Computed values

The reaction O-H* + Ru(tmm)(CO)3 → O-Ru(CO)3(tmm·H)* (Ru(tmm)(CO)3 = tricarbonyl(trimethylenemethane)ruthenium) at a full inhibitor layer of (dimethylamino)dimethyl(octyl)silane (bound by SiMe2(nOct)(NMe2) + H* → SiC10H23* + C2H7N; 2.8 per nm²), less one molecule per cell, on amorphous SiO2 with 4.1 OH/nm² (1.45 nm² surface unit cell) was studied in r²SCAN+rVV10 (remark: one patch of a glass that a learned potential made; the reference layer relaxed to a lower form; the slab has a lower form), where its length of the reacting H–C bond in the transition-state structure equals 1.17 Å, its length of the reacting Ru–O bond in the transition-state structure equals 3.11 Å, its length of the reacting O–H bond in the transition-state structure equals 1.71 Å and its length of the reacting Ru–C bond in the transition-state structure equals 2.59 Å.
Within r²SCAN+rVV10, the reaction O-H* + InCp → O-In* + CpH (InCp = (cyclopentadienyl)indium) at a full inhibitor layer of aniline (bound by aniline + OH* → C6H6N* + H2O; 4.5 per nm²) on amorphous Al2O3 with 7.2 OH/nm² (1.11 nm² surface unit cell) (remark: one patch of a glass that a learned potential made; the slab has a lower form) is found to have a length of the reacting H–C bond in the transition-state structure of 1.47 Å, a length of the reacting In–O bond in the transition-state structure of 3.14 Å, a length of the reacting O–H bond in the transition-state structure of 1.18 Å, a shortest of 5 reacting In–C distances in the TS geometry of 2.68 Å and a transition-state In···C separation, maximum of 5 reacting pairs of 2.92 Å.
The reaction O-H* + Ru(EtCp)2 → O-Ru(EtCp)* + EtCpH (Ru(EtCp)2 = bis(ethylcyclopentadienyl)ruthenium) at a full inhibitor layer of butylphosphonic acid (bound by BuPO3H2 → PC4H10O3* + H*; 2.8 per nm²) on wurtzite CoO(0001) with 5.7 bridging OH per nm² (a model of native cobalt oxide) (1.40 nm² surface unit cell) was studied in r²SCAN+rVV10 (remark: an unconfirmed saddle), where its length of the reacting H–C bond in the transition-state structure equals 1.51 Å, its length of the reacting Ru–O bond in the transition-state structure equals 2.18 Å, its length of the reacting O–H bond in the transition-state structure equals 1.17 Å, its shortest of 5 reacting Ru–C distances in the TS geometry equals 2.31 Å and its transition-state Ru···C separation, maximum of 5 reacting pairs equals 3.61 Å.
Within r²SCAN+rVV10, the reaction O-H* + GaMe3 → O-GaMe2* + CH4 (GaMe3 = trimethylgallium) at a full inhibitor layer of (dimethylamino)trimethylsilane (bound by SiMe3(NMe2) + H* → SiC3H9* + C2H7N; 2.5 per nm²), less one molecule per cell, on amorphous HfO2 with 6.7 OH/nm² (1.19 nm² surface unit cell) (remark: one patch of a glass that a learned potential made) is found to have a length of the reacting H–C bond in the transition-state structure of 1.42 Å, a length of the reacting Ga–O bond in the transition-state structure of 1.92 Å, a shortest of 3 reacting O–H distances in the TS geometry of 0.98 Å, a transition-state O···H separation, maximum of 3 reacting pairs of 4.15 Å and a length of the reacting Ga–C bond in the transition-state structure of 2.21 Å.
Within r²SCAN+rVV10, the reaction O-H* + Ru(EtCp)2 → O-Ru(EtCp)* + EtCpH (Ru(EtCp)2 = bis(ethylcyclopentadienyl)ruthenium) at a full inhibitor layer of pyridine (bound by pyridine → pyridine*; 1.9 per nm²), less one molecule per cell, on disordered RuO2 layer on Ru(0001), with 3.8 OH per nm² (a model of ruthenium's native oxide) (1.57 nm² cell) (remark: one patch of a glass that a learned potential made) is found to have a length of the reacting H–C bond in the transition-state structure of 1.27 Å, a length of the reacting Ru–O bond in the transition-state structure of 1.99 Å, a length of the reacting O–H bond in the transition-state structure of 1.32 Å, a shortest of 5 reacting Ru–C distances in the TS geometry of 2.28 Å and a transition-state Ru···C separation, maximum of 5 reacting pairs of 3.69 Å.
Within r²SCAN+rVV10, the reaction [C6H5N]H* + CoCp(CO)2 → [C6H5N]Co(CO)2* + CpH (CoCp(CO)2 = dicarbonyl(cyclopentadienyl)cobalt) at a full inhibitor layer of aniline (bound by aniline → C6H6N* + ½ H2; 2.0 per nm²) on bare Co(0001) (1.47 nm² cell) is found to have a length of the reacting H–C bond in the transition-state structure of 1.39 Å, a length of the reacting Co–N bond in the transition-state structure of 2.01 Å, a length of the reacting N–H bond in the transition-state structure of 1.35 Å, a shortest of 5 reacting Co–C distances in the TS geometry of 2.67 Å and a transition-state Co···C separation, maximum of 5 reacting pairs of 3.85 Å.
Within r²SCAN+rVV10, the reaction [C6H4FN]H* + Ru(EtCp)2 → [C6H4FN]Ru(EtCp)* + EtCpH (Ru(EtCp)2 = bis(ethylcyclopentadienyl)ruthenium) at a full inhibitor layer of FC6H4NH2 (bound by FC6H4NH2 → C6H5NF* + ½ H2; 2.5 per nm²), less one molecule per cell, on bare Ru(0001) slab (1.57 nm² surface unit cell) is found to have a length of the reacting H–C bond in the transition-state structure of 1.25 Å, a length of the reacting Ru–N bond in the transition-state structure of 2.00 Å, a length of the reacting N–H bond in the transition-state structure of 1.47 Å, a shortest of 5 reacting Ru–C distances in the TS geometry of 2.18 Å and a transition-state Ru···C separation, maximum of 5 reacting pairs of 3.19 Å.
Within r²SCAN+rVV10, the reaction [C6H5N]H* + LaCp3 → [C6H5N]La(C5H5)2* + CpH (LaCp3 = tris(cyclopentadienyl)lanthanum) at a full inhibitor layer of aniline (bound by aniline → C6H6N* + ½ H2; 2.7 per nm²) on bare W(110) slab (1.48 nm² surface unit cell) is found to have a length of the reacting H–C bond in the transition-state structure of 1.25 Å, a length of the reacting La–N bond in the transition-state structure of 2.80 Å, a length of the reacting N–H bond in the transition-state structure of 1.62 Å, a shortest of 5 reacting La–C distances in the TS geometry of 2.93 Å and a transition-state La···C separation, maximum of 5 reacting pairs of 3.11 Å.